Computed values

We ran r²SCAN+rVV10 on the reaction O-Mo(NtBu)2(NMe2)* + H2O → O-Mo(NtBu)2(OH)* + HNMe2 (co-reactant's ligand exchange; following O-H* + Mo(NtBu)2(NMe2)2 → O-Mo(NtBu)2(NMe2)* + HNMe2; the grafted Mo is bonded to one O of the surface) on SiO₂(101) surface (α-cristobalite) bearing 4.9 OH/nm² as single silanols (surface supercell of 1.63 nm²) and found that its ZPE correction to the activation barrier, relative to the adsorbed state is -0.05 eV, its ZPE contribution to the saddle-point energy relative to the separated reactants is 0.05 eV, its ZPE contribution to the adsorption energy of the precursor state before reaction is 0.10 eV and its change in zero-point energy from the separated reactants to the separated products is 0.09 eV.

We ran r²SCAN+rVV10 on the reaction Si-H* + SiCl4 → Si-SiCl3* + HCl (ligand exchange on a hydrogen-ended surface) on hydrogen-terminated Si(111) surface with one H atom bonded to each topmost Si (simulation cell of area 1.15 nm²) and found that its ZPE correction to the activation energy relative to the adsorbed state is -0.09 eV, its ΔE_ZPE of the TS, referenced to infinitely separated reactants is -0.08 eV, its zero-point vibrational energy (ZPVE) correction to the adsorption energy prior to reaction is 0.01 eV and its ZPE(separated products) − ZPE(separated reactants) is -0.05 eV.